compound; space group; system; functional; remark; result
amorphous HfO2 film on a monolayer of WSe2; -; "Se atom (bonded to 3 W at 2.52 to 2.56 Å; 3.0 Å from the defect's centre; 1.8 Å into the monolayer WSe2 from the interface) at a Se vacancy (charge -2; 1.6 Å into the monolayer WSe2 from the interface) in a stack"; HSE06 ΔSCF on HSE06+D3(BJ) geometries; "atoms' shifts narrowly missed their lab check; one small model of the interface"; core-level Se 3d binding-energy shift (relative to the mean line inside the monolayer WSe2 without the defect) -0.74 eV
h-BN on monolayer WSe2; -; "Se atom (bonded to 3 W at 2.52 Å; 1.6 Å into the monolayer WSe2 from the interface) in a stack"; PBEsol ΔSCF on HSE06+D3(BJ) geometries; "atoms' shifts narrowly missed their lab check; one small model of the interface"; "core-level Se 3d binding-energy shift (relative to the mean line inside the monolayer WSe2) 0.00 eV; initial-state part of the Se 3d shift (relative to the mean line inside the monolayer WSe2) 0.00 eV; final-state (screening) part of the Se 3d shift (relative to the mean line inside the monolayer WSe2) 0.00 eV"
2H-WSe2; P63/mmc; vacancy of Se next to a vacancy of W, 2H polytype, at the measured lattice, charge 0, atom: Se with 2 W at 2.49 to 2.50 Å and 1 Se at 3.14 Å, 2.6 Å from the defect; r²SCAN ΔSCF; such values missed their lab check, which had only other elements; "core-level Se 3d binding-energy shift (relative to the perfect crystal) -0.96 eV; initial-state part of the Se 3d shift (relative to the perfect crystal) -0.69 eV; final-state (screening) part of the Se 3d shift (relative to the perfect crystal) -0.27 eV"
diamond cubic Si; Fd-3m; Se on Si's site next to interstitial O, charge 0, atom: Se with 4 Si at 2.43 to 2.62 Å and 1 O at 2.91 Å, part of the defect; PBEsol ΔSCF on r²SCAN geometries; "such values missed their lab check, which had only other elements; one k-point can split like atoms by about 0.3 eV; less sure, as charge may have moved towards the hole"; core-level Se 3d binding-energy shift (relative to Se on Si's site at charge 0) -0.04 eV